DFT results

TASK run on gamma-CuMoO4 (P-1) finished: max. atomic spin moment ms = 0.665 Bohr magnetons
LDA+U run on NpOI (No. 129) finished: max. atomic spin moment ms = 4.022 Bohr magnetons
r²SCAN+rVV10 run on NiNa₂RbO₂ (No. 139) finished: max. atomic spin moment ms = 0.783 Bohr magnetons
r2SCAN meta-GGA run on RuEu₂H₆ (No. 225), (1 1 0) surface, 5.2 Å thick film finished: max. atomic spin moment ms = 6.557 Bohr magnetons
DFT (PBEsol) run on TiZrHf₂O₈ (No. 12), neutral vacancy on the Hf sublattice (VHf), 36-atom simulation cell finished: max. atomic spin moment ms = 0.512 Bohr magnetons
DFT (PBEsol) run on Zn2Ge3O8, (100) film, about 10 Å thick (on the ordered crystal's own axes), with Cu for the outermost Zn finished: max. atomic spin moment ms = 0.551 Bohr magnetons
r2SCAN meta-GGA run on PuAl2 (Fd-3m) finished: max. atomic spin moment ms = 5.188 Bohr magnetons
DFT (PBEsol) run on BiTaO4 (P-1), Ru substituting for Ta (site 1 of 2), 1 in 4 (remark: doubtful: differences from other cells or methods may come from unequal k-meshes, smearings or other settings) finished: max. atomic spin moment ms = 1.475 Bohr magnetons
LDA+U run on UNI, ultrathin sheet finished: max. atomic spin moment ms = 1.579 Bohr magnetons
r2SCAN meta-GGA run on NiGeO₃ (No. 148), (0001) surface, 9.1 Å thick film finished: max. atomic spin moment ms = 1.678 Bohr magnetons
r2SCAN meta-GGA run on ZnEr, film with its surfaces parallel to the (110) planes, t ≈ 7 Å, outermost Er atoms replaced with Lu finished: max. atomic spin moment ms = 2.828 Bohr magnetons
HSE06 hybrid DFT run on V₂OF₄ (No. 2) (remark: doubtful) finished: max. atomic spin moment ms = 1.595 Bohr magnetons